Computed values

Experimentally, the (111) surface of Mo (Im-3m) has a work function of 4.3 eV (single crystal, (111) face, thermionic emission). DFT (PBEsol) gives bcc molybdenum(1 1 1) (film 4.5 angstroms in thickness) (remark: doubtful) a work function of 3.97 eV.
revPBE gives AuPdSn$_{8}$(0 1 0) (C222, No. 21) (film 11.5 angstroms in thickness) (remark: doubtful: it includes the strain energy of another functional's geometry) a surface energy of 0.36 J/m².